| formula | symmetry | method | mean atomic volume [Å^3/atom] |
|---|---|---|---|
| copper cadmium aluminum telluride (CuCd₂AlTe₄) | No. 121 | r2SCAN | 31.1 |